DFT results

Calculations on tetragonal As2HfNiSr (space group I-4m2, tetragonal) with PET-OMat-S (machine-learned potential) yield an elastic constant C44 of 15.69 GPa, a Poisson's ratio (Voigt–Reuss–Hill average) of 0.339, a polycrystalline longitudinal elastic wave velocity v_l of 3.659 km/s, an aggregate shear-wave velocity V_S of 1.806 km/s and a Debye temperature from elastic constants of 215.8 K.
With r2SCAN, we obtain for Sn3As2Se6 (space group P-3) an elastic constant C44 of 19.93 GPa, a highest Gamma-point phonon wavenumber of the calculated cell of 251.6 1/cm, a Poisson's ratio (Voigt–Reuss–Hill average) of 0.339, a polycrystalline longitudinal elastic wave velocity v_l of 2.999 km/s, an aggregate shear-wave velocity V_S of 1.480 km/s and a Debye temperature from elastic constants of 161.8 K.
With MACE-MPA-0 (machine-learned potential), we obtain for Na4OBrI (space group I4mm) an elastic constant C44 of 6.66 GPa, a Poisson's ratio (Voigt–Reuss–Hill average) of 0.249, a polycrystalline longitudinal elastic wave velocity v_l of 3.209 km/s, an aggregate shear-wave velocity V_S of 1.856 km/s and a Debye temperature from elastic constants of 211.9 K.
With PET-OMat-S (machine-learned potential), we obtain for tetragonal AgAl5Ni4 (space group P4/mmm, tetragonal) an elastic constant C44 of 82.24 GPa, a Poisson's ratio (Voigt–Reuss–Hill average) of 0.319, a polycrystalline longitudinal elastic wave velocity v_l of 5.930 km/s, an aggregate shear-wave velocity V_S of 3.058 km/s and a Debye temperature from elastic constants of 434.6 K.
With PET-MAD-S 1.6 (machine-learned potential), we obtain for Hf2N2S (space group P63/mmc) an elastic constant C44 of 58.01 GPa, a Poisson's ratio (Voigt–Reuss–Hill average) of 0.337, a polycrystalline longitudinal elastic wave velocity v_l of 5.075 km/s, an aggregate shear-wave velocity V_S of 2.517 km/s and a Debye temperature from elastic constants of 347.4 K.
Calculations on tetragonal FeRhZr2 (space group P4/mmm, tetragonal) with MACE-MPA-0 (machine-learned potential) yield an elastic constant C44 of 32.87 GPa, a Poisson's ratio (Voigt–Reuss–Hill average) of 0.362, a polycrystalline longitudinal elastic wave velocity v_l of 4.858 km/s, an aggregate shear-wave velocity V_S of 2.262 km/s and a Debye temperature from elastic constants of 295.4 K.
With r2SCAN, we obtain for MgTiRuIr (space group F-43m) an elastic constant C44 of 91.65 GPa, a Poisson's ratio (Voigt–Reuss–Hill average) of 0.300, a polycrystalline longitudinal elastic wave velocity v_l of 5.562 km/s, an aggregate shear-wave velocity V_S of 2.973 km/s and a Debye temperature from elastic constants of 405.0 K.
With SevenNet-l3i5 (machine-learned potential), we obtain for MnAl2Si (space group P63/mmc) an elastic constant C44 of 42.01 GPa, a Poisson's ratio (Voigt–Reuss–Hill average) of 0.317, a polycrystalline longitudinal elastic wave velocity v_l of 6.323 km/s, an aggregate shear-wave velocity V_S of 3.272 km/s and a Debye temperature from elastic constants of 457.6 K.
With PET-OMAD-S (machine-learned potential), we obtain for hexagonal Cu5W (space group P-62m, hexagonal) an elastic constant C44 of 51.90 GPa, a Poisson's ratio (Voigt–Reuss–Hill average) of 0.336, a polycrystalline longitudinal elastic wave velocity v_l of 4.840 km/s, an aggregate shear-wave velocity V_S of 2.404 km/s and a Debye temperature from elastic constants of 349.6 K.
Calculations on tetragonal B2CCu2La (space group I4/mmm, tetragonal) with PET-MAD-S 1.6 (machine-learned potential) yield an elastic constant C44 of 57.76 GPa, a Poisson's ratio (Voigt–Reuss–Hill average) of 0.322, a polycrystalline longitudinal elastic wave velocity v_l of 5.482 km/s, an aggregate shear-wave velocity V_S of 2.809 km/s and a Debye temperature from elastic constants of 406.3 K.
With PBEsol, we obtain for tetragonal EuIn2Mg6 (space group P4/mmm, tetragonal) an elastic constant C44 of 26.40 GPa, a largest atomic spin magnetic moment of 6.869 μ_B, a Poisson's ratio (Voigt–Reuss–Hill average) of 0.294, a polycrystalline longitudinal elastic wave velocity v_l of 4.015 km/s, an aggregate shear-wave velocity V_S of 2.168 km/s and a Debye temperature from elastic constants of 247.5 K.
With PET-OMAD-S (machine-learned potential), we obtain for rhombohedral Au3In2Sb5 (space group R3m, rhombohedral) an elastic constant C44 of 2.51 GPa, a Poisson's ratio (Voigt–Reuss–Hill average) of 0.450, a polycrystalline longitudinal elastic wave velocity v_l of 2.822 km/s, an aggregate shear-wave velocity V_S of 0.851 km/s and a Debye temperature from elastic constants of 92.23 K.